Simulation summary

O vacancy with Mg in place of Hf beside it near the interface of monoclinic HfO2(001) on amorphous SiO2, within monoclinic HfO2, 0.2 Å away from interface no. 1
functional: HISS
remark: one site in one model; a metastable level in HSE06; the same calculation in HSE06 missed its lab check
Et − EV (-1/-2, m-HfO2): 4.57 eV